DFT results

At the a collision-limit estimate on r²SCAN-D4//PBE0-D3(BJ) level, the gas-phase reaction LaCl3(OMe2) → LaCl3 + Me2O (remark: not checked against measurements) shows a log10 of an upper bound on the high-pressure rate constant in s⁻¹ at 200 °C of 5.9, a log10 of an upper bound on the high-pressure rate constant in s⁻¹ at 300 °C of 8.0 and a log10 of an upper bound on the high-pressure rate constant in s⁻¹ at 400 °C of 9.5.
At the a collision-limit estimate on ωB97M(2)//PBE0-D3(BJ) level, the gas-phase reaction LaCl2(NH2) → LaCl2 + NH2 (remark: not checked against measurements) shows a log10 of an upper bound on the high-pressure rate constant in s⁻¹ at 200 °C of -28.3, a log10 of an upper bound on the high-pressure rate constant in s⁻¹ at 300 °C of -20.3 and a log10 of an upper bound on the high-pressure rate constant in s⁻¹ at 400 °C of -14.7.
According to a collision-limit estimate on ωB97M(2)//PBE0-D3(BJ), the gas-phase reaction Hf(NMe2)3(iPr-amd) → Hf(NMe2)3 + iPr-amd (iPr-amd: N,N'-diisopropylacetamidinato) (remark: not checked against measurements) has a log10 of an upper bound on the high-pressure rate constant in s⁻¹ at 200 °C of -32.8, a log10 of an upper bound on the high-pressure rate constant in s⁻¹ at 300 °C of -23.3 and a log10 of an upper bound on the high-pressure rate constant in s⁻¹ at 400 °C of -16.7.
According to a collision-limit estimate on ωB97M-V//PBE0-D3(BJ), the gas-phase reaction Y(OEt)3 → Y(OEt)2 + OEt (remark: not checked against measurements) has a log10 of an upper bound on the high-pressure rate constant in s⁻¹ at 200 °C of -32.3, a log10 of an upper bound on the high-pressure rate constant in s⁻¹ at 300 °C of -23.4 and a log10 of an upper bound on the high-pressure rate constant in s⁻¹ at 400 °C of -17.1.
At the a collision-limit estimate on ωB97M(2)//PBE0-D3(BJ) level, the gas-phase reaction Zr(OMe)3(SH) → Zr(OMe)3 + SH (remark: not checked against measurements) shows a log10 of an upper bound on the high-pressure rate constant in s⁻¹ at 200 °C of -23.8, a log10 of an upper bound on the high-pressure rate constant in s⁻¹ at 300 °C of -16.5 and a log10 of an upper bound on the high-pressure rate constant in s⁻¹ at 400 °C of -11.3.
At the a collision-limit estimate on r²SCAN-D4//PBE0-D3(BJ) level, the gas-phase reaction TiBr → Ti + Br (remark: not checked against measurements; a ground state's spin is unsure) shows a log10 of an upper bound on the high-pressure rate constant in s⁻¹ at 200 °C of -32.8, a log10 of an upper bound on the high-pressure rate constant in s⁻¹ at 300 °C of -24.5 and a log10 of an upper bound on the high-pressure rate constant in s⁻¹ at 400 °C of -18.7.
According to a collision-limit estimate on PBE0-D3(BJ), the gas-phase reaction Si(OMe)3(StBu) → Si(OMe)3 + StBu (remark: not checked against measurements) has a log10 of an upper bound on the high-pressure rate constant in s⁻¹ at 200 °C of -22.1, a log10 of an upper bound on the high-pressure rate constant in s⁻¹ at 300 °C of -14.7 and a log10 of an upper bound on the high-pressure rate constant in s⁻¹ at 400 °C of -9.6.
According to a collision-limit estimate on PBE0-D3(BJ), the gas-phase reaction BCl2(acac) → BCl(acac) + Cl (acac: acetylacetonato) (remark: not checked against measurements) has a log10 of an upper bound on the high-pressure rate constant in s⁻¹ at 200 °C of -18.2, a log10 of an upper bound on the high-pressure rate constant in s⁻¹ at 300 °C of -12.1 and a log10 of an upper bound on the high-pressure rate constant in s⁻¹ at 400 °C of -7.7.
According to a collision-limit estimate on ωB97M-V//PBE0-D3(BJ), the gas-phase reaction La(nacnac)3 → La(nacnac)2 + nacnac (nacnac: N,N'-dimethyl-2,4-pentanediiminato) (remark: not checked against measurements; the functionals disagree widely) has a log10 of an upper bound on the high-pressure rate constant in s⁻¹ at 200 °C of -30.2, a log10 of an upper bound on the high-pressure rate constant in s⁻¹ at 300 °C of -21.2 and a log10 of an upper bound on the high-pressure rate constant in s⁻¹ at 400 °C of -14.9.
According to a collision-limit estimate on PBE0-D3(BJ), the gas-phase reaction MoOCl4 → MoCl4 + O (remark: not checked against measurements) has a log10 of an upper bound on the high-pressure rate constant in s⁻¹ at 200 °C of -30.1, a log10 of an upper bound on the high-pressure rate constant in s⁻¹ at 300 °C of -21.8 and a log10 of an upper bound on the high-pressure rate constant in s⁻¹ at 400 °C of -16.0.
At the a collision-limit estimate on ωB97M(2)//PBE0-D3(BJ) level, the gas-phase reaction BMe2(OEt) → BMe2 + OEt (remark: not checked against measurements) shows a log10 of an upper bound on the high-pressure rate constant in s⁻¹ at 200 °C of -43.2, a log10 of an upper bound on the high-pressure rate constant in s⁻¹ at 300 °C of -32.1 and a log10 of an upper bound on the high-pressure rate constant in s⁻¹ at 400 °C of -24.3.
At the a collision-limit estimate on ωB97M(2)//PBE0-D3(BJ) level, the gas-phase reaction SbCl2(NHtBu) → SbCl2 + NHtBu (remark: not checked against measurements) shows a log10 of an upper bound on the high-pressure rate constant in s⁻¹ at 200 °C of -10.4, a log10 of an upper bound on the high-pressure rate constant in s⁻¹ at 300 °C of -5.1 and a log10 of an upper bound on the high-pressure rate constant in s⁻¹ at 400 °C of -1.4.
According to a collision-limit estimate on PBE0-D3(BJ), the gas-phase reaction FeCp(SiH3)(CO)2 → Fe(SiH3)(CO)2 + Cp (remark: not checked against measurements; a ground state's spin is unsure) has a log10 of an upper bound on the high-pressure rate constant in s⁻¹ at 200 °C of -23.2, a log10 of an upper bound on the high-pressure rate constant in s⁻¹ at 300 °C of -15.4 and a log10 of an upper bound on the high-pressure rate constant in s⁻¹ at 400 °C of -10.0.
According to a collision-limit estimate on r²SCAN-D4//PBE0-D3(BJ), the gas-phase reaction SbMe2(iBu) → SbMe2 + iBu (remark: not checked against measurements) has a log10 of an upper bound on the high-pressure rate constant in s⁻¹ at 200 °C of -3.9, a log10 of an upper bound on the high-pressure rate constant in s⁻¹ at 300 °C of 0.2 and a log10 of an upper bound on the high-pressure rate constant in s⁻¹ at 400 °C of 3.2.
According to a collision-limit estimate on ωB97M(2)//PBE0-D3(BJ), the gas-phase reaction [In(OMe)]2 → 2 In(OMe) (remark: not checked against measurements) has a log10 of an upper bound on the high-pressure rate constant in s⁻¹ at 200 °C of 0.7, a log10 of an upper bound on the high-pressure rate constant in s⁻¹ at 300 °C of 3.7 and a log10 of an upper bound on the high-pressure rate constant in s⁻¹ at 400 °C of 5.8.
According to a collision-limit estimate on ωB97M(2)//PBE0-D3(BJ), the gas-phase reaction BMe2(NiPr2) → BMe2 + NiPr2 (remark: not checked against measurements) has a log10 of an upper bound on the high-pressure rate constant in s⁻¹ at 200 °C of -34.6, a log10 of an upper bound on the high-pressure rate constant in s⁻¹ at 300 °C of -24.9 and a log10 of an upper bound on the high-pressure rate constant in s⁻¹ at 400 °C of -18.1.
At the a collision-limit estimate on ωB97M(2)//PBE0-D3(BJ) level, the gas-phase reaction PtBr → Pt + Br (remark: not checked against measurements; spin-orbit coupling is treated only roughly; a ground state's spin is unsure; the program warned about an electronic state) shows a log10 of an upper bound on the high-pressure rate constant in s⁻¹ at 200 °C of -13.9, a log10 of an upper bound on the high-pressure rate constant in s⁻¹ at 300 °C of -8.9 and a log10 of an upper bound on the high-pressure rate constant in s⁻¹ at 400 °C of -5.4.
According to a collision-limit estimate on ωB97M-V//PBE0-D3(BJ), the gas-phase reaction SiH3Ph → SiH3 + Ph (remark: not checked against measurements) has a log10 of an upper bound on the high-pressure rate constant in s⁻¹ at 200 °C of -26.8, a log10 of an upper bound on the high-pressure rate constant in s⁻¹ at 300 °C of -18.8 and a log10 of an upper bound on the high-pressure rate constant in s⁻¹ at 400 °C of -13.2.
At the a collision-limit estimate on ωB97M(2)//PBE0-D3(BJ) level, the gas-phase reaction GaCl2(O2CH) → GaCl2 + O2CH (remark: not checked against measurements) shows a log10 of an upper bound on the high-pressure rate constant in s⁻¹ at 200 °C of -30.0, a log10 of an upper bound on the high-pressure rate constant in s⁻¹ at 300 °C of -21.4 and a log10 of an upper bound on the high-pressure rate constant in s⁻¹ at 400 °C of -15.3.
At the a collision-limit estimate on ωB97M(2)//PBE0-D3(BJ) level, the gas-phase reaction Ni(dmae)2 → Ni(dmae) + dmae (dmae: 2-dimethylaminoethoxo) (remark: not checked against measurements; a ground state's spin is unsure) shows a log10 of an upper bound on the high-pressure rate constant in s⁻¹ at 200 °C of -29.2, a log10 of an upper bound on the high-pressure rate constant in s⁻¹ at 300 °C of -20.2 and a log10 of an upper bound on the high-pressure rate constant in s⁻¹ at 400 °C of -13.9.
At the a collision-limit estimate on ωB97M(2)//PBE0-D3(BJ) level, the gas-phase reaction SeMe → Se + Me (remark: not checked against measurements) shows a log10 of an upper bound on the high-pressure rate constant in s⁻¹ at 200 °C of -13.3, a log10 of an upper bound on the high-pressure rate constant in s⁻¹ at 300 °C of -8.2 and a log10 of an upper bound on the high-pressure rate constant in s⁻¹ at 400 °C of -4.6.
At the a collision-limit estimate on r²SCAN-D4//PBE0-D3(BJ) level, the gas-phase reaction In(iBu)Cl2 → InCl2 + iBu (remark: not checked against measurements) shows a log10 of an upper bound on the high-pressure rate constant in s⁻¹ at 200 °C of -5.4, a log10 of an upper bound on the high-pressure rate constant in s⁻¹ at 300 °C of -0.9 and a log10 of an upper bound on the high-pressure rate constant in s⁻¹ at 400 °C of 2.2.
At the a collision-limit estimate on r²SCAN-D4//PBE0-D3(BJ) level, the gas-phase reaction ZrCl4(PH3) → ZrCl4 + PH3 (remark: not checked against measurements; at the collision or kT/h limit) shows a log10 of an upper bound on the high-pressure rate constant in s⁻¹ at 300 °C of 13.1.
According to a collision-limit estimate on ωB97M(2)//PBE0-D3(BJ), the gas-phase reaction Zr(OH)4 → Zr(OH)3 + OH (remark: not checked against measurements) has a log10 of an upper bound on the high-pressure rate constant in s⁻¹ at 200 °C of -40.6, a log10 of an upper bound on the high-pressure rate constant in s⁻¹ at 300 °C of -30.7 and a log10 of an upper bound on the high-pressure rate constant in s⁻¹ at 400 °C of -23.8.
At the a collision-limit estimate on PBE0-D3(BJ) level, the gas-phase reaction Cu(nacnac)(PEt3) → Cu(nacnac) + PEt3 (nacnac: N,N'-dimethyl-2,4-pentanediiminato) (remark: not checked against measurements) shows a log10 of an upper bound on the high-pressure rate constant in s⁻¹ at 200 °C of 2.1, a log10 of an upper bound on the high-pressure rate constant in s⁻¹ at 300 °C of 5.1 and a log10 of an upper bound on the high-pressure rate constant in s⁻¹ at 400 °C of 7.2.
At the a collision-limit estimate on r²SCAN-D4//PBE0-D3(BJ) level, the gas-phase reaction Nb(OtBu)5 → Nb(OtBu)4 + OtBu (remark: not checked against measurements) shows a log10 of an upper bound on the high-pressure rate constant in s⁻¹ at 200 °C of -17.8, a log10 of an upper bound on the high-pressure rate constant in s⁻¹ at 300 °C of -11.1 and a log10 of an upper bound on the high-pressure rate constant in s⁻¹ at 400 °C of -6.5.
According to a collision-limit estimate on ωB97M-V//PBE0-D3(BJ), the gas-phase reaction PMeCl2 → PCl2 + Me (remark: not checked against measurements) has a log10 of an upper bound on the high-pressure rate constant in s⁻¹ at 200 °C of -14.6, a log10 of an upper bound on the high-pressure rate constant in s⁻¹ at 300 °C of -8.9 and a log10 of an upper bound on the high-pressure rate constant in s⁻¹ at 400 °C of -4.9.
At the a collision-limit estimate on CCSD(T)//PBE0-D3(BJ) level, the gas-phase reaction TiHCl3 → TiHCl2 + Cl (remark: not checked against measurements) shows a log10 of an upper bound on the high-pressure rate constant in s⁻¹ at 200 °C of -27.8, a log10 of an upper bound on the high-pressure rate constant in s⁻¹ at 300 °C of -19.9 and a log10 of an upper bound on the high-pressure rate constant in s⁻¹ at 400 °C of -14.4.
At the a collision-limit estimate on CCSD(T)//PBE0-D3(BJ) level, the gas-phase reaction Fe(CO)4(PMe3) → Fe(CO)4 + PMe3 (remark: not checked against measurements; a ground state's spin is unsure; the program warned about an electronic state; a large T1 diagnostic) shows a log10 of an upper bound on the high-pressure rate constant in s⁻¹ at 200 °C of -6.0, a log10 of an upper bound on the high-pressure rate constant in s⁻¹ at 300 °C of -1.3 and a log10 of an upper bound on the high-pressure rate constant in s⁻¹ at 400 °C of 1.9.
At the a collision-limit estimate on r²SCAN-D4//PBE0-D3(BJ) level, the gas-phase reaction Fe(CO)4(NCMe) → Fe(CO)4 + MeCN (NCMe: acetonitrile) (remark: not checked against measurements; a ground state's spin is unsure) shows a log10 of an upper bound on the high-pressure rate constant in s⁻¹ at 200 °C of 6.8, a log10 of an upper bound on the high-pressure rate constant in s⁻¹ at 300 °C of 8.9 and a log10 of an upper bound on the high-pressure rate constant in s⁻¹ at 400 °C of 10.4.
At the a collision-limit estimate on ωB97M-V//PBE0-D3(BJ) level, the gas-phase reaction BiEtCl2 → BiCl2 + Et (remark: not checked against measurements) shows a log10 of an upper bound on the high-pressure rate constant in s⁻¹ at 200 °C of -2.1, a log10 of an upper bound on the high-pressure rate constant in s⁻¹ at 300 °C of 1.7 and a log10 of an upper bound on the high-pressure rate constant in s⁻¹ at 400 °C of 4.3.
At the a collision-limit estimate on ωB97M-V//PBE0-D3(BJ) level, the gas-phase reaction [GaH2(NEtMe)]2 → 2 GaH2(NEtMe) (remark: not checked against measurements) shows a log10 of an upper bound on the high-pressure rate constant in s⁻¹ at 200 °C of -0.2, a log10 of an upper bound on the high-pressure rate constant in s⁻¹ at 300 °C of 3.5 and a log10 of an upper bound on the high-pressure rate constant in s⁻¹ at 400 °C of 6.0.